crystal & symmetry & system & theory & computed lowest direct bandgap [eV] \\
\hline
ordered CdSe0.75Te0.25 (11-20) surface & R3m & 10.9 Å film & HISS & 2.228 \\